{"compound": "lead(111) on δ-MoN-type molybdenum mononitride (0001)", "method": "r2SCAN+rVV10", "work of separation (WoS) [J m-2]": 1.37, "work of adhesion Wad (at most 2γ_metal) [J m-2]": 0.93, "Young's contact angle [deg]": 0, "interfacial distance [Å]": 1.85}
{"compound": "molybdenum(110) on ζ-Fe2N-type ditungsten carbide (101)", "method": "r2SCAN+rVV10", "work of separation (WoS) [J m-2]": 4.81, "work of adhesion Wad (at most 2γ_metal) [J m-2]": 4.81, "Young's contact angle [deg]": 65, "interfacial distance [Å]": 1.57}
{"compound": "film of LaCuO2(01-12) (R-3m) on indium arsenide (100) (F-43m)", "method": "r2SCAN+rVV10", "work of interfacial separation [J m-2]": 0.84, "smallest cross-interface atomic separation [Å]": 2.20, "dipole potential step across the interface [eV]": -0.99}
{"compound": "I-42d AgInS2(101) on I-42d CdGeAs2(101), fit 2", "method": "r2SCAN+rVV10", "work of separation (WoS) [J m-2]": 0.64, "min. cross-interface atomic distance [Å]": 2.56, "potential energy step across the interfacial dipole layer [eV]": 1.04}
{"compound": "platinum(111) on silica(0001) (quartz type)", "method": "r2SCAN+rVV10", "remark": "this method failed a lab check: a work of adhesion's change between two substrates", "work of separation (WoS) [J m-2]": 0.40, "work of adhesion Wad (at most 2γ_metal) [J m-2]": 0.40, "Young's contact angle [deg]": 144}
{"compound": "gold(111) on spinel-type zinc aluminate (001)", "method": "r2SCAN+rVV10", "remark": "this method failed a lab check: a work of adhesion's change between two substrates", "work of separation (WoS) [J m-2]": 0.75, "work of adhesion Wad (at most 2γ_metal) [J m-2]": 0.75, "Young's contact angle [deg]": 113}
{"compound": "film of chromium(110) (Im-3m) on ruthenium aluminide (110) (Pm-3m)", "method": "r2SCAN+rVV10", "work of interfacial separation [J m-2]": 5.51, "smallest cross-interface atomic separation [Å]": 2.50, "junction contact potential [eV]": -0.09}
{"compound": "film of ThIr5(0001) (P6/mmm) on NbRh3(111) (Pm-3m)", "method": "r2SCAN+rVV10", "work of interfacial separation [J m-2]": 5.40, "smallest cross-interface atomic separation [Å]": 2.61, "junction contact potential [eV]": 0.22}
{"compound": "film of SrAg5(10-10) (P6/mmm) on SrZn2P2(0001) (P-3m1)", "method": "r2SCAN+rVV10", "remark": "this method failed a lab check: work of separation", "work of interfacial separation [J m-2]": 1.10}
{"compound": "film of indium(001) (I4/mmm) on bismuth germanate (100) (I-43d)", "method": "r2SCAN+rVV10", "remark": "this method failed a lab check: work of separation", "work of interfacial separation [J m-2]": 1.02}
{"compound": "film of nickel monoboride (010) (Cmcm) on boron oxide (01-11) (P3121)", "method": "r2SCAN+rVV10", "remark": "this method failed a lab check: work of separation", "work of interfacial separation [J m-2]": 0.36}
{"compound": "hafnium(0001) on rock salt-type lithium chloride (001)", "method": "r2SCAN+rVV10", "remark": "this method failed a lab check: a work of adhesion's change between two substrates", "work of separation (WoS) [J m-2]": 0.44, "work of adhesion Wad (at most 2γ_metal) [J m-2]": 0.44, "Young's contact angle [deg]": 143}